formula & symmetry & system & method & remark & result \\
\hline
δ-ZnCl2(100) & - & reaction Zn(SMe2)* + SMe2(g) → Zn(SMe2)2* at a top Zn atom (originally bonded to 4 Cl), 1.82 nm² cell & r2SCAN+rVV10 & not checked against measurements; a state may be metastable & ligand-uptake reaction energy -0.31 eV \\
w-Al0.67Sc0.33N(0001) capacitor (Pt(111) electrodes, shorted, V = 0) & - & 8 cation planes, zigzag-chain alloy, strained fcc platinum electrodes, atomically sharp interfaces, single domain, Al interlayer substituting the first metal plane of the top electrode, polarization pointing away from the top electrode & TASK on r2SCAN+rVV10 geometries & not checked against measurements; an electrode reconstructed & top-interface electron barrier change from the unmodified interface 0.30 eV \\
aqueous [Ga(C3H4N2)2(OH)(H2O)3]²⁺ & - & octahedral, singlet, ligand bound by 2 ring N, protonated at ring N ×2; ligand, in any protonation state: pyrazole & ωB97M-V/SMD//B3LYP-D4 with no outer waters & - & Ga–N(ring) WBI 0.46; Wiberg bond index (WBI) between Ga and the hydroxo ligand 0.63; lowest Ga–O(H2O) WBI 0.33; highest WBI among the Ga–H2O bonds 0.34 \\
α-cristobalite SiO2(101) with 4.9 single silanols per nm² & - & reaction O-AlMeCl* + H → O-AlCl(CH2)* + H2 (hydrogen abstraction by a radical; following O-H* + AlMe2Cl → O-AlMeCl* + CH4; the grafted Al is bonded to one O and one OH of the surface), 1.63 nm² cell & HSE06-D3(BJ)//r2SCAN+rVV10 & - & position of the reacted slab's lowest empty electronic state relative to E_vac after release of any product gas -2.72 eV \\
hydrogen transfer from adsorbed SiH2OCH3 to the Si-terminated HfSi(210) surface (b < c < a setting) to form adsorbed SiHOCH3 & - & - & RPBE//rev-vdW-DF2 & not checked against measurements & reaction energy for separately adsorbed reactants and products 0.14 eV \\
reaction SiH3Cl* → SiH3* + Cl* on Si-terminated IrSi(011) (axes b < a < c) precovered with 4.4 PF3 per nm² & - & surface cell area 1.57 nm² & optB88-vdW//rev-vdW-DF2 & the same calculation in rev-vdW-DF2 missed its lab check on clean surfaces' barriers; an adsorbed state may be short-lived; only an estimate, as no saddle converged & activation energy of the reverse reaction from the separately adsorbed products 1.13 eV \\
asymmetric coincidence boundary in fcc Ir (Σ27, 35.4°, (1 -4 1)∥(-11 -4 5)) with an C interstitial & - & rank 3 among 148 sites, lowest MLIP energy first, solute density 1.06 nm⁻² & PBEsol + SOC + Landauer transport & the same calculation in r2SCAN missed its lab check on pure metals' clean boundaries; the solute changed the boundary's structure & change in specific resistance relative to the clean grain boundary 0.044 fΩ m²; resistance–area product (RA) 0.692 fΩ m²; electron reflection coefficient R (mean), (1 -4 1) side incidence 57.4 %; electron reflection coefficient R (mean), (-11 -4 5) side incidence 57.1 %; G/A (Landauer) 0.8264 ×10¹⁵ S/m² \\
ligand-exchange reaction ZrCl4 + Al(N(CH3)2)3 → Zr(N(CH3)2)Cl3 + Al(N(CH3)2)2Cl in the gas phase & - & - & ωB97X-D3(BJ) & - & S(products) − S(reactants) at 298 K and 1 bar 35.7 J/(mol K); ΔZPVE from reactants to products 0.2 kJ mol⁻¹ \\
zinc-blende SiGe & - & Co incorporated on the Si sublattice, an ordered alloy, charge 0, spin 1/2, about C3v symmetry, nucleus: Si with 4 Ge at 2.39 to 2.40 Å, 7.84 Å from the atom with the most spin, mean of 3 alike & DD-PBE0 on HSE06 geometries & may be spin-contaminated; the isotropic part lacks core polarization & isotropic hyperfine constant a(²⁹Si) -4.71 MHz; axial component b of the ²⁹Si hyperfine tensor (A∥ = a + 2b) -0.67 MHz \\
splitting of surface-bound CH2CHCH into surface-bound CH2CCH and H on the Al/Rh-terminated (110) face of RhAl already carrying 5.9 Al(CH3) adsorbates per square nanometer & - & surface cell area 1.01 nm² & harmonic transition-state theory on optB88-vdW//rev-vdW-DF2 & the same calculation in rev-vdW-DF2 missed its lab check on clean surfaces' barriers; an adsorbed state may be short-lived; the barrier may be far too high, as the path may not begin at the reactant's lowest pose; the layer rearranges into a higher form than its reference, and a lower one may exist; only an estimate, as no saddle converged & log10 of the backward rate constant in site⁻¹ s⁻¹ at 300 °C and unit coverages 6.9 \\
TaC & Fm-3m & free-standing 0.45 nm thick (100) film, 2 atomic layers, 300 K, current along [001] & PBEsol + non-self-consistent spin-orbit coupling on rescaled r2SCAN geometries & not checked against measurements & ballistic conductance per unit width at E − EF = -0.2 eV 5.24 G₀/nm; ballistic conductance per unit width at E − EF = -0.1 eV 5.42 G₀/nm; ballistic conductance per unit width at E − EF = +0.1 eV 5.99 G₀/nm; ballistic conductance per unit width at E − EF = +0.2 eV 6.02 G₀/nm \\
α-Al2O3 & R-3c & Ge incorporated on the Al sublattice paired with Zr incorporated on the Al sublattice, charge +1, spin 1/2, about C3 symmetry, nucleus: Zr with 6 O at 2.04 to 2.08 Å, part of the defect, 2.74 Å from the atom with the most spin & DD-PBE0 on HSE06 geometries & this charge is never the stable one; the isotropic part lacks core polarization & axial hyperfine parameter b of ⁹¹Zr (defined by A∥ = a + 2b) -1.66 MHz \\
amorphous InGaZnO_x (In/Ga/Zn molar ratio 1/3/2) & - & Ga atom (neighbours O at 1.89, 1.90, 1.92, 2.04 and 2.08 Å; nearest metal Ga at 2.88 Å; 5.21 Å from the defect) at an O vacancy holding one H (charge 0; as H on metal; the missing O was bonded to 1 In and 2 Ga; nearest metals Ga at 1.7 Å, In at 2.2 Å, Ga at 2.8 Å, Ga at 2.8 Å and Ga at 3.3 Å) & HSE06 on r2SCAN geometries & not checked against measurements; a learned potential made the glass; this method's Ga and In couplings were 30 to 70% too small in two measured radicals; the isotropic part lacks core polarization; this form is never the stable one in HSE06 & a_iso for ⁶⁹Ga 68.1 MHz; ⁶⁹Ga hyperfine tensor eigenvalue closest to zero 59.2 MHz; ⁶⁹Ga hyperfine principal value (intermediate in magnitude) 60.7 MHz; principal ⁶⁹Ga hyperfine coupling constant of largest magnitude 84.6 MHz \\
HfZrO4 & Pc & C on O's site next to W on Hf's site, polar orthorhombic phase, Hf and Zr in alternate (001) planes, charge -2, on the O site with 2 Hf at 2.13 to 2.25 Å and 2 Zr at 2.13 to 2.26 Å & r²SCAN & such values missed their lab check & oxygen 1s initial-state core-level shift (CLS) in binding energy with respect to the pristine crystal, for the one atom with the lower value among 2 inequivalent types 3.2 Å from the center of the defect -0.39 eV; O 1s BE shift vs. defect-free bulk in the initial-state approximation (single atom 3.2 Å from the defect centre, higher-valued of 2 environments at this distance) -0.29 eV; initial-state chemical shift of the oxygen 1s binding energy for one atom 3.4 Å from the centre of the defect, referenced to the perfect lattice -0.25 eV; initial-state chemical shift of the oxygen 1s binding energy for one atom 3.6 Å from the centre of the defect, referenced to the perfect lattice -0.32 eV \\
monoclinic HfO2(001) hydroxylated to 7.6 bridged OH groups/nm² & - & Cl atom (bonded to Mo, and to Hf of the surface; accepting an H bond from O) of intact adsorbed MoO2Cl2, adsorbed at a surface density of 0.95 × 10¹⁴ per cm² & HSE06 ΔSCF on r2SCAN+rVV10 geometries & not checked against measurements & Cl 2p3/2 binding energy minus that of Cl bonded to Mo in gaseous MoO2Cl2 -3.03 eV \\
amorphous GaZnO_x (Ga/Zn = 2/1) & - & O atom (bonded to 2 Ga and 1 Zn; 2.57 Å from the defect) at an O vacancy holding two H (charge 0; as two H on metals; the missing O was bonded to 2 Ga and 1 Zn; nearest metals Ga at 1.7 Å, Zn at 1.8 Å, Ga at 2.1 Å, Ga at 3.0 Å and Ga at 3.3 Å) & r²SCAN & not checked against measurements; a learned potential made the glass; with the core hole its sign may differ & O 1s XPS binding energy shift (initial-state approximation) referenced to the mean of all O sites in the defect-free film -0.19 eV; initial-state contribution to the O 1s binding energy shift, referenced to the same atom with no defect present 0.03 eV \\